First-principles data

1. hexagonal NiZr6Sb2 [#189], species: H2, start: crystal: GGA-PBE energy released on H2 uptake 1.44 eV per molecule, first-step gravimetric H2 capacity 0.55 %